At the r2SCAN meta-GGA level, N on C's site near the interface of SiO2 on the polar faces of 4H-SiC (3.9 Å into the 4H-SiC from interface 1, the Si face, (0001), of 4H-SiC against SiO2) (remark: one site in one model; one charge is only metastable; the same calculation in HSE06 missed its lab check) shows a defect level (+1/0) above E_V of 4H-SiC of 2.81 eV, a defect level (+1/-1) above E_V of 4H-SiC of 2.73 eV and a defect level (0/-1) above E_V of 4H-SiC of 2.65 eV.